Formula & Symmetry & System & Theory & Substitution energy [eV] \\
\hline
monoclinic Fe$_5$Co$_3$B$_4$ & Cm & Zn incorporated on the Fe sublattice (Zn$_{\mathrm{Fe}}$) (site 4 of 5), substitution level 1/15 & DFT-PBEsol & 1.08 \\
gallium selenide & - & S incorporated on the Se sublattice (S$_{\mathrm{Se}}$) (site 1 of 3) in a sheet, substitution level 1/18 & DFT-PBEsol & -0.17 \\